Computed values

We ran r²SCAN on Br_O (next to 1 Mg and 3 Nb) in Mg3Nb6O11 in P-3m1, no. 164 (1 out of 22) and found that its lattice parameter a is 6.101 angstrom, its unit-cell parameter c is 7.543 angstrom, its average distance from the dopant site to its 4 nearest neighbors is 2.704 angstrom and its volume change per atom is 2.787 %.
When Fe3Pt2Pd in P4/mmm is calculated with r²SCAN (remark: doubtful: it includes the strain energy of another functional's geometry), the formation energy from the elements is -0.26 eV per atom.
We ran optB88-vdW on the (010) face of YAlN2 in Pna21, no. 33 (d_slab = 14.0 Å) and found that its conduction band minimum below the vacuum level is 2.09 eV.
When SrMoF6 in P312, no. 149 is calculated with r²SCAN-L, the largest single-site spin moment (m_max) is 1.706 μB.
When TiSi3O8 in Pmmm is calculated with r²SCAN, the lattice parameter a is 2.729 angstrom, the b is 6.098 angstrom and the unit-cell parameter c is 6.125 angstrom.
When S_B in NpB2C in R-3m, no. 166 (1 out of 12) is calculated with BEEF-vdW (remark: doubtful: it includes the strain energy of another functional's geometry), the energy of substitution is 2.35 eV.
When V_Zn^0 (6-fold site) in La3Ag5Zn6 in C2/m, no. 12 (28-atom supercell) is calculated with r²SCAN, the density of states within about 0.4 eV of the Fermi energy is 0.583 states/eV per atom.
We ran HSE on Y8PTe4Se3 in R-3m, no. 166 and found that its density of states within about 0.4 eV of the Fermi energy is 0.319 states/eV per atom.
When YSc2CuAl3Ge2 in Amm2 is calculated with PET-MAD-S 1.6 (machine-learned potential), the lowest zone-center optical phonon frequency (negative if imaginary) is 122.7 1/cm.
We ran r²SCAN on NbW2Mo8 in C2/m and found that its density of states within about 0.4 eV of the Fermi energy is 0.521 states/eV per atom.
When the (101) face of Ti5Rh4Pt in P4/mmm, no. 123 (d_slab = 11.4 Å) is calculated with HISS, the calculated band gap E_g is 0.00 eV.
When a neutral Zr vacancy in ZrCo5 in F-43m (24-atom cell) is calculated with GGA-PBEsol, the density of states within about 0.4 eV of the Fermi energy is 1.355 states/eV per atom, the spin polarization P close to the Fermi level is -68.58 %, the net spin magnetic moment per cell is 29.46 μB and the largest single-site spin moment (m_max) is 1.798 μB.